First-principles data

Q: What does HSE06-D3(BJ) on r2SCAN+rVV10 geometries give for an antiparallel bilayer of GaSe-type InTe midway between AbbA BaaB and AbbA CbbC stacking (atomic planes listed from the bottom, A/B/C for anions and a/b/c for cations) (remark: not checked against measurements; sensitive to the layer spacing, which this method didn't relax)?
A: The ΔE relative to AbbA BaaB stacking is 30.83 meV per unit cell.

Task: estimate the PBEsol ΔSCF on r2SCAN+rVV10 geometries result for a surface Ga atom (bonded to 3 O, and to F of the adsorbate; 0.1 Å above the adsorbate-free surface's top heavy atom) beside reacted WF6 (split into F5W (on Ga and O) and F (on Ga)) on bare β-Ga2O3(010) (coverage 0.73 per nm²) (remark: its lab check passed, but had no case like this; the surface is metastable, as it has a lower form; its calibration, in a metal, may not carry over; other products may be lower).
Answer: Ga 2p3/2 BE (vs. E_vac of the adsorbate-free surface, one-point calibration to experiment) 1122.33 eV

Task: estimate the r2SCAN + harmonic transition-state theory result for a Si-centred dangling bond with O₂Si back-bonds near the interface of SiO₂ grown on Si(110) (1.4 Å into the amorphous SiO2 from interface 1, total charge 0, reaction: Si-F + H2O → Si-OH + HF) (remark: one path at one site in one model; a route with other bond changes is lower; only H's modes are counted, with one too many at the saddle; no tunnelling; not checked against measurements).
Answer: factor by which the forward reaction is faster with hydrogen than with deuterium at 125 °C 2.6 and factor by which the forward reaction is faster with hydrogen than with deuterium at 400 °C 1.7

Q: What does HSE06 give for carbon at the oxygen position complexed with lanthanum at the zirconium position in HfZrO₄ (hafnium zirconate) (space group Pc) (polar orthorhombic phase, Hf and Zr in alternate (001) planes, charge 0, spin 1/2, on the O site with 1 Hf and 2 Zr at a mean 2.11 Å, about C1 symmetry, nucleus: La with 7 O at 2.33 to 2.97 Å and 1 C at 2.53 Å, part of the defect, 2.53 Å from the atom with the most spin) (remark: the isotropic part lacks core polarization)?
A: The ¹³⁹La isotropic hyperfine coupling constant is -36.0 MHz and the b(¹³⁹La) (A∥ = a_iso + 2b) is 7.26 MHz.

Task: estimate the BEEF-vdW on rescaled rev-vdW-DF2 geometries result for Mg in place of one Si atom 4.6 Å below the Si/Ti-terminated C54-TiSi2(131) surface (axes a < b < c) (remark: the same calculation in rev-vdW-DF2 missed its lab check on pure metals).
Answer: Mg-for-Si substitution energy vs. solid magnesium and silicon 1.59 eV

Q: What does r2SCAN+rVV10//rev-vdW-DF2 give for AlH on Al/Ru-terminated RuAl(110) (remark: the same calculation in rev-vdW-DF2 missed its lab check; the slab's lower magnetic state isn't used)?
A: The formation energy with respect to solid Al and gas-phase H₂ is -1.39 eV.

Q: What does PBEsol give for the band of the Si-O stretch of OH bonded to Si (mixed with the motion of the slab's own bonds; 2 modes per cell) at the reacting site after the step O-H* + SiH2I2 → O-SiH2I* + HI on α-cristobalite SiO2(101) with 4.9 single silanols per nm² (1.6 nm² cell) (remark: not checked against measurements; the product may have lower forms; rough, from few k-points)?
A: The absolute IR intensity A per cell (E ∥ surface, both directions summed) is 39 km/mol.

Q: What does r2SCAN-D4/SMD//B3LYP-D4 give for the aqueous cleavage of the Si-Si bond of Si(OSiH3)2(SiH3)-SiH3 (a cluster model of silicon under its native oxide) by F⁻ (associative pathway, 3 additional explicit waters, etchant concentration 1 mol/L) (remark: this method missed its lab check; in ωB97M-V/SMD it lies below a neighboring minimum, so is no barrier from that side)?
A: The relative Gibbs energy of TS4 (hydrogen transfer, 25 °C, separated reactants taken as zero) is 43.3 kJ mol⁻¹.

Task: estimate the PBEsol result for an interstitial palladium atom in cubic yttrium(III) oxide (at the global minimum of its migration energy profile) (remark: a rival form or path lies close; not checked against measurements).
Answer: lowest eigenvalue of the elastic dipole tensor in charge state 0 (positive for lattice expansion) 10.1 eV, P_2 (q = 0), elastic dipole tensor eigenvalue with P_1 ≤ P_2 ≤ P_3 (positive for expansion) 13.4 eV and largest principal value of the elastic dipole tensor in charge state 0 (positive for lattice expansion) 20.0 eV

Task: estimate the G0W0@ωB97X-D3(BJ)//ωB97X-D3(BJ) result for gaseous Rh(MeCp)(C2H4)2 (name: bis(ethylene)(methylcyclopentadienyl)rhodium) (remark: not checked against measurements).
Answer: negative of the energy of occupied level 7 relative to vacuum, counted from the highest, degenerate levels grouped 10.4 eV, negative of the energy of occupied level 8 relative to vacuum, counted from the highest, degenerate levels grouped 10.6 eV, negative of the energy of occupied level 9 relative to vacuum, counted from the highest, degenerate levels grouped 12.0 eV, negative of the energy of occupied level 10 relative to vacuum, counted from the highest, degenerate levels grouped 12.6 eV, negative of the energy of occupied level 11 relative to vacuum, counted from the highest, degenerate levels grouped 12.8 eV and negative of the energy of occupied level 12 relative to vacuum, counted from the highest, degenerate levels grouped 12.9 eV

Q: What does PBEsol on rescaled r2SCAN geometries give for the bound I–vacancy pair, with the vacancy on the Ta site, in hexagonal TaN (tantalum(III) nitride) (space group P-6m2) (remark: not checked against measurements; the small cell strains the interstitial, raising its energy)?
A: The log10 of the vacancy concentration per host atom required to trap 50% of the I at 100 °C is -147.7, the log10 of the vacancy concentration per host atom required to trap 50% of the I at 400 °C is -82.0 and the log10 of the vacancy concentration per host atom required to trap 50% of the I at 800 °C is -51.5.

Task: estimate the r2SCAN+rVV10 result for the band of the in-plane vibration of H bonded to three Ru (the lower in wavenumber of 2 such; one mode per cell) at the reacting site after the step MeOH → OMe* + H* (MeOH dissociates at a bond to H) on ruthenium(0001) carrying a quarter monolayer of oxygen in hcp hollows, (2×2) (slab model with a cell area of 1.0 nm²) (remark: such values missed their lab check in r2SCAN+rVV10; the product may have lower forms).
Answer: harmonic vibrational frequency 723 cm^-1 and harmonic frequency with H replaced by D 512 cm^-1